DFT results

* TlMgO$_6$I [P312, No. 149]: optPBE-vdW (remark: doubtful: it includes the strain energy of another functional's geometry) formation energy from the elements -1.14 eV per atom